Crystal	Space group	Method	D(E) averaged from about 0.4 eV below to about 0.4 eV above E$_F$ [states/eV per atom]
tetragonal Cu$_3$Au$_5$	I4/mmm, #139	GGA-PBEsol	0.290